Compound	Symmetry	Case	Functional	Remark	Result
Co4GeSi3	P21	+1.5% uniaxial strain along [001], other dimensions held	GGA-PBEsol	doubtful	density of states within about 0.4 eV of the Fermi energy 0.385 states/eV per atom
ReW₃Se₈	P6̄m2	+0.8% uniaxial strain along [11-20]	PBE+D3(BJ)	-	density of states within about 0.4 eV of the Fermi energy 0.245 states/eV per atom; spin polarization near the Fermi level 18.63 %; largest single-site spin moment (m_max) 0.347 Bohr magnetons; total energy per atom referenced to zero strain 0.462 meV/atom; uniaxial tensile stress (negative in compression) 1.065 GPa
TaMoS2Se2	P3m1	-	LDA	-	density of states within about 0.4 eV of the Fermi energy 0.352 states/eV per atom
Chevrel-phase LiMo6Se8	R-3	-	revPBE	-	density of states within about 0.4 eV of the Fermi energy 0.551 states/eV per atom
TaZrC₂	R3̄m	-	GGA-PBE	-	density of states within about 0.4 eV of the Fermi energy 0.272 states/eV per atom; energy per atom referenced to the P3̄m1 atomic arrangement -44.26 meV/atom
Al₈CuNi₆Pt	Pmmm	-1.5% uniaxial strain along [001]	GGA-PBE	-	density of states within about 0.4 eV of the Fermi energy 0.345 states/eV per atom
Sn₆Cu₅Au	P3̄m1	at 2 GPa	GGA-PBEsol	-	density of states within about 0.4 eV of the Fermi energy 0.314 states/eV per atom
AlB₂As₃	P3̄m1	at 3 GPa	PBEsol+D3(BJ)	-	density of states within about 0.4 eV of the Fermi energy 0.327 states/eV per atom
CrMo₇N₈	Pmm2	+1.2% biaxial strain in the (001) plane	LDA	-	density of states within about 0.4 eV of the Fermi energy 0.481 states/eV per atom
ZrWS₂Te₂	Pm	-	r2SCAN+rVV10	-	density of states within about 0.4 eV of the Fermi energy 0.284 states/eV per atom
Ti5Ga4	P63/mcm	+2% uniaxial strain along [0001]	GGA-PBEsol	-	density of states within about 0.4 eV of the Fermi energy 1.061 states/eV per atom; total energy per atom referenced to zero strain 3.238 meV/atom; uniaxial tensile stress (negative in compression) 3.733 GPa
PtSc₅Sb₃	P6₃/mcm	-	LAK	-	density of states within about 0.4 eV of the Fermi energy 0.801 states/eV per atom
WMo₂NbS₈	Imm2	-	r2SCAN+rVV10	doubtful	density of states within about 0.4 eV of the Fermi energy 0.217 states/eV per atom
TaAlSe₄	P6̄m2	at 1.5 GPa	optB88-vdW	-	density of states within about 0.4 eV of the Fermi energy 0.730 states/eV per atom
PbSi₅C₃Ge₃	P3m1	-	GGA-PBEsol	-	density of states within about 0.4 eV of the Fermi energy 0.118 states/eV per atom
Zn₆YLiP₅	I4mm	-	LDA	-	density of states within about 0.4 eV of the Fermi energy 0.228 states/eV per atom
Rh₆ScC₂Se₂	Pm	+3% biaxial strain in the (010) plane	GGA-PBEsol	-	density of states within about 0.4 eV of the Fermi energy 0.614 states/eV per atom; avg. in-plane stress (+ = tension) 4.532 GPa
Y166	P6/mmm	-	GGA-PBEsol	doubtful: the average over energy may be far from the value at the Fermi level itself, and can even change the other way	density of states within about 0.4 eV of the Fermi energy 0.562 states/eV per atom; spin polarization near the Fermi level -10.27 %
NbAsP	Cm	at 8 GPa	GGA-PBEsol	doubtful: the average over energy may be far from the value at the Fermi level itself, and can even change the other way	density of states within about 0.4 eV of the Fermi energy 0.147 states/eV per atom
Ni₄CoSi₁₀	Immm	+2% biaxial strain in the (010) plane	WC	doubtful: the average over energy may be far from the value at the Fermi level itself, and can even change the other way	density of states within about 0.4 eV of the Fermi energy 0.227 states/eV per atom
W3AlC2	P63/mmc	on the lattice of Ta3AlC2	LDA	-	density of states within about 0.4 eV of the Fermi energy 0.688 states/eV per atom
BiSc6AlN8	Pmm2	-	GGA-PBE	-	density of states within about 0.4 eV of the Fermi energy 0.076 states/eV per atom
Hf4Ni7Ge6	Im-3m	+4.5% biaxial strain in the (001) plane	LDA	-	density of states within about 0.4 eV of the Fermi energy 0.695 states/eV per atom
NbZrO₄	Pmc2₁	-	WC	doubtful	density of states within about 0.4 eV of the Fermi energy 0.434 states/eV per atom